| Crystal | Symmetry | Case | Functional | Remark | Result |
|---|---|---|---|---|---|
| nickel tungstate (NiWO4) | No. 13 | V_Ni migration, ion charge: 2, path: the easiest | HSE06 on a learned potential's paths | - | migration barrier 1.72 eV |
| CdTe | - | Pd migration by the interstitial mechanism, zinc-blende, charge 0 | RPA+ on HSE06's orbitals | this method missed its lab check | migration barrier (in all three dimensions) 0.35 eV |
| SiC | - | V migration by the interstitial mechanism, 3C, charge +2, unpaired electrons: 3 | DFT-r2SCAN | If the spin changes on the way, to 1 unpaired electrons, the barrier in r2SCAN could be as low as 2.49 eV; If the spin changes on the way, to 1 unpaired electrons, the barrier in HSE06 could be as low as 2.58 eV; this method missed its lab check | migration barrier (in all three dimensions) 2.89 eV |
| zinc-blende gallium phosphide | - | migration of the Na interstitial, +1 charge state | RPA+ on r2SCAN's orbitals | - | migration barrier (in all three dimensions) 1.13 eV |
| rhombohedral lanthanum aluminate | - | migration of the C interstitial, -2 charge state | DFT-r2SCAN | - | migration barrier (in all three dimensions) 2.13 eV |
| ordered ferroelectric HZO | - | migration of the Zn interstitial, neutral | DFT-r2SCAN | - | migration barrier (along [1 0 0]) 1.67 eV; upper bound on the migration barrier (within the (0 1 0) plane) 1.84 eV; upper bound on the migration barrier (in all three dimensions) 2.11 eV |
| Ga2O3 | C2/m | Ge migration by the interstitial mechanism, β-phase, charge +4 | DFT-r2SCAN | In r2SCAN a form with the displaced host atom further from the guest, or the host further rearranged, lies up to 0.1 eV below the lowest compact form | migration barrier (along [0 0 1]) 0.88 eV; upper bound on the migration barrier (in all three dimensions) 2.57 eV |
| zinc-blende ZnTe | - | vacancy-assisted diffusion of substitutional Sn on Zn sites, neutral | DFT-r2SCAN | - | migration barrier (in all three dimensions) 1.42 eV; top of the highest hop in which the guest moves 1.29 eV |